transition-state theory on r²SCAN+rVV10 predicts that bis(ethylcyclopentadienyl)ruthenium adsorbed on a full inhibitor layer of butyltrihydroxysilane (bound by Si(nBu)(OH)3 + H* → SiC4H11O2* + H2O; 2.8 per nm²) on amorphous SiO2 with 4.1 OH per nm² (1.45 nm² cell) (remark: not checked against measurements; one patch of a glass that a learned potential made; the slab has a lower form; with estimated vibrations) has an Arrhenius activation energy for molecular desorption (250 °C) of 0.76 eV, a log10 of the desorption prefactor of the molecularly adsorbed species in s⁻¹ at 250 °C of 18.2, a 150 °C rate constant for desorption as the intact molecule, as log10(k/s⁻¹) of 9.1, a 250 °C rate constant for desorption as the intact molecule, as log10(k/s⁻¹) of 10.9 and a 350 °C rate constant for desorption as the intact molecule, as log10(k/s⁻¹) of 12.0.